First-principles data

InGaSeTe in R3m, sheet, 3 layers by GGA-PBEsol (remark: doubtful) -> CBM depth below vacuum 4.9 eV
MgZn2Te3 in Pmm2, orthorhombic, V(Mg)^{×}, supercell size: 24 atoms, reference: pure elements by GGA-PBEsol (remark: doubtful: it includes the strain energy of another functional's geometry) -> formation enthalpy 3.6 eV
bcc iron in Im-3m, cubic by LDA (remark: doubtful: the cell isn't fully relaxed) -> net magnetization 2.0 μ_B/atom; vs expt.: saturation moment per atom = 2.221 μB
SiGeN2O in P21 by LDA -> a 5.330 Å, cell parameter along the b axis 4.951 Å, lattice constant c 5.348 Å, crystallographic density D_x 3.811 g/cm^3, mean nearest-neighbour (NN) spacing 1.685 Å, lattice angle β of the conventional cell 116.6 degrees
Cu4Zn in I4/m, tetragonal, (110) surface plane, film thickness 8.2 Å by GGA-PBEsol (remark: doubtful: it includes the strain energy of another functional's geometry) -> γ_surf 1.9 J m⁻²
Na2ClBr in R-3m, rhombohedral, V(Cl)^{×}, 28 atoms per supercell by GGA-PBE -> avg. 1NN radial relaxation around the defect (+ outward, − inward) 0.025 Å, maximum change in position of a host atom 0.029 Å
wurtzite magnesium sulfide by GGA-PBEsol -> low-frequency dielectric constant 7; vs expt.: MgS (rock salt, Fm-3m): static permittivity = 11
alpha-titanium tribromide, free-standing 2D crystal, 1L by optB88-vdW -> net magnetization 0.2 μ_B/atom
In2SbAs in Cm, (010) surface, 13.4 Å film by GGA-PBEsol -> CBM depth below vacuum 4.2 eV
hexagonal nickel selenide in P63/mmc, hexagonal by BLYP -> near-Fermi-level density of states (DOS, window half-width ≈ 0.2 eV) 0.772 states/eV per atom, mean Fermi speed 3.423 10⁵ m/s
MgCdTe2 in R3m, (11-20) surface, 4.6 Å film by HSE06 -> calculated energy band gap 3.1 eV
NaCl-type lutetium bismuthide, (001) surface plane, film thickness 6.1 Å by optB86b-vdW -> work function Φ 4.2 eV
RuCuAl4 in P4/mmm, tetragonal, (101) surface plane, film thickness 6.7 Å by GGA-PBEsol -> work function Φ 4.4 eV
SnSeS in Imma, orthorhombic by PET-MAD-S 1.6 (machine-learned potential) -> Hill shear modulus 25.05 GPa, Hill Young's modulus E_H 62.88 GPa, mixing energy relative to SnS2 and SnSe2 in the Fd-3m structure 4.010 meV per atom, Poisson's ratio from the Hill-averaged bulk and shear moduli 0.255, speed of sound (longitudinal, polycrystalline) 3.890 km/s, transverse sound velocity v_t of the polycrystalline aggregate 2.231 km/s
MgRuN2 in R3m, rhombohedral, H(i)^{×}, 28 atoms per supercell by r²SCAN -> near-Fermi-level density of states (DOS, window half-width ≈ 0.4 eV) 0.412 states/eV per atom
In3Al2P4Sb in Cm, (010) surface, 6.2 Å film by SCAN -> IP 5.4 eV
GaAlP2 in R3m, neutral Ga-on-Al antisite, 28-atom cell, from the pure elements by WC (remark: doubtful: it includes the strain energy of another functional's geometry) -> formation enthalpy 0.4 eV
B2NP in R3m, rhombohedral, (11-20) surface plane, film thickness 5.8 Å by LDA -> calculated lowest direct band-gap energy E_dir 1.077 eV
WMoN2 in P3m1, trigonal, O(N) (site 4 of 4), with 25% oxygen by GGA-PBEsol -> near-Fermi-level density of states (DOS, window half-width ≈ 0.4 eV) 0.502 states/eV per atom
CuPt in P4/mmm, tetragonal by LDA (remark: doubtful) -> near-Fermi-level density of states (DOS, window half-width ≈ 0.4 eV) 0.814 states/eV per atom
clinoenstatite-type magnesium metagermanate, (001) surface plane, film thickness 5.1 Å by GGA-PBE (remark: doubtful: it includes the strain energy of another functional's geometry) -> γ_surf 1.1 J m⁻²
IGZO (InGaZnO4) in R3m, rhombohedral, F(O) (next to 1 Ga and 3 Zn), with 25% fluorine by GGA-PBE (remark: doubtful) -> lattice constant c 30.70 Å, per-atom volume change ΔV/V_0 16.59 %
β-brass (CuZn) in Pm-3m, (110) surface, 6.3 Å film by LDA (remark: doubtful: it includes the strain energy of another functional's geometry) -> γ_surf 1.5 J m⁻²
RhCo3Ni4Al8 in P4/mmm, tetragonal, Cd(Al) (site 1 of 4), with 12.5% cadmium by GGA-PBEsol -> near-Fermi-level density of states (DOS, window half-width ≈ 0.4 eV) 0.510 states/eV per atom